{"formula": "Cu3Sn", "sg": "P63/mmc", "case": "+2.4% biaxial strain in the (11-20) plane", "xc": "LAK", "average DOS within approximately ±0.2 eV of the Fermi level [states/eV per atom]": 0.277}
{"formula": "Ag2AuSe2", "sg": "C2/m", "xc": "DFT (PBEsol)", "average DOS within approximately ±0.2 eV of the Fermi level [states/eV per atom]": 0.191}